First-principles data

gas-phase dissociative ionization e⁻ + MoO2(OMe)2 → MoO2(OMe) + OCH3⁺ (rearranged) + 2 e⁻ | CCSD(T)//ωB97X-D3(BJ) (remark: not checked against measurements; some of this molecule's thresholds have a large triples correction) | thermochemical threshold at 0 K 11.35 eV
ferroelectric Pca2_1 ZrO₂(001) film sandwiched between Ir(111) electrodes under short-circuit conditions, 8 cation planes thick, fcc Ir strained to fit the film, abrupt single-domain model, polarization counted from cubic fluorite, planes counted from the interface that the polarization points away from | r2SCAN+rVV10 (remark: not checked against measurements; the electrode is strained by up to 6.2%) | average cation Bader charge in cation layer 1 2.61 e | average cation Bader charge in cation layer 2 2.68 e | average cation Bader charge in cation layer 3 2.68 e | average cation Bader charge in cation layer 4 2.68 e | average cation Bader charge in cation layer 5 2.68 e | average cation Bader charge in cation layer 6 2.68 e
reaction of the HF₂⁻ anion with Si(OSiH₃)₃–OH (model compound for SiO₂) that cleaves the Si–O linkage in water, explicit solvation by 3 further H2O, 1 mol dm⁻³ etchant, by an associative mechanism | ωB97M-V/SMD//B3LYP-D4 (remark: this method missed its lab check) | Gibbs free energy of the product complex relative to the separated reactants at 25 °C -4.0 kJ/mol
reaction Ta(N(CH3)2)2(NH)* → Ta(N(CH3)2)2* + NH* on N-terminated ε-TaN(10-11) | r2SCAN+rVV10//rev-vdW-DF2 (remark: this method puts whole depositions too far uphill) | reaction energy relative to isolated adsorbed species, without coadsorbate interactions 0.55 eV
perovskite BaTiO3 with 5 Hf for Ti in 8 formula units, one quasi-random cell, stress-free, space group Amm2, pseudocubic axes a ≤ b ≤ c | PBEsol (remark: the same calculation in PBEsol on the r2SCAN+rVV10 structure missed its lab check; its symmetry isn't settled) | ε∞ along a 5.20 | relative permittivity at optical frequencies for E ∥ b 5.05 | optical-frequency dielectric constant for E ∥ c 5.05
InGaZnO₄ in the amorphous state, In atom (bonded to 6 O; to 5 O without the defect; 3.80 Å from the defect) at interstitial H (charge -1; as H on metal; nearest metals Ga at 1.6 Å, Zn at 1.8 Å, Zn at 2.9 Å, Ga at 3.1 Å and Zn at 3.5 Å) | HSE06 on r2SCAN geometries (remark: such values missed their lab check, which had only other elements; a learned potential made the glass; usually not the lowest form at this charge; includes a lasting rearrangement of the glass) | C_Q (e²qQ/h) of ¹¹⁵In 184 MHz
SiGe (F-43m) with Al on 3.7% of the Ge sites (8.7×10²⁰ cm⁻³), ordered alloy, periodic array of neutral dopants, at the undoped r2SCAN lattice, no spin-orbit coupling | r2SCAN (remark: not checked against measurements) | EV − EF 0.317 eV | εc − εF 1.030 eV
low quartz (silica), magnesium-boron pair (Mg_Si–B_Si), charge -2, spin 1/2, about C1 symmetry, nucleus: Si with 4 O at 1.59 to 1.64 Å, 3.73 Å from the atom with the most spin | DD-PBE0 on HSE06 geometries | Voronoi atomic spin population ρ 0.000 electrons
surface reaction MoBr₄(ads) + Al(ads) → MoBr₃(ads) + AlBr(ads) on Mo(110) | harmonic transition-state theory on rev-vdW-DF2 (remark: this method missed its lab check on barriers; close to its periodic image, so may depend on the cell's size; a reactant or product has no intact minimum; further bonds break past the saddle) | log₁₀(k1/s⁻¹), forward step, per site with θ = 1 for each adsorbed reactant, T = 200 °C 8.5 | log₁₀(k1/s⁻¹), forward step, per site with θ = 1 for each adsorbed reactant, T = 300 °C 9.3 | log₁₀(k1/s⁻¹), forward step, per site with θ = 1 for each adsorbed reactant, T = 400 °C 9.8
gas-phase dissociative ionization e⁻ + GaCl2(OPh) → GaCl2 + OPh⁺ + 2 e⁻ | PBE0-D3(BJ)//ωB97X-D3(BJ) (remark: not checked against measurements) | thermochemical threshold at 0 K 11.46 eV
bare p(2x2) Si(100) slab with buckled Si–Si dimers, band of the symmetric C-H stretch of CH3 bonded to C (4 modes per cell) at the reacting site after the step Hf(NEtMe)4 → Hf(NEtMe)3* + NEtMe*, cell area 1.2 nm² | r2SCAN+rVV10 (remark: not checked against measurements; this method's intensities are noisy on Si and Ge, and weak ones by twofold or more; the product may have lower forms) | IIR per cell (E ⊥ surface) 23 km/mol
interstitial O at the coincidence interface of B20 CoSi(001) with Ti(0001), one solute per 1.15 nm² of interface, lattice-matched at 6:15 surface cells with a 0° twist, mismatch strain of 3.4% and -0.5% taken up by Ti | r2SCAN (remark: this method missed its lab check; an idealized interface, with no sites tried inside the Ti; the partner has distorted; may not be fully relaxed; the host has moments that may be an artifact; the interface was relaxed in a higher electronic state; the conductor would break within itself first) | ΔW_sep per solute atom (Rice-Wang), solute on the CoSi fracture surface, negative for embrittlement 1.96 eV | change in work of separation per unit area, solute on the CoSi fracture surface 0.27 J m⁻²